Calculated properties

hexagonal Zr2N2Se [P63/mmc], germanium substitutional on nitrogen, 1 in 16; DD-r²SCANH; calculated energy gap between occupied and unoccupied states 0.445 eV; net magnetic moment of the simulation cell (spin only) 1 μ_B; highest spin magnetic moment among all atomic sites 0.202 μ_B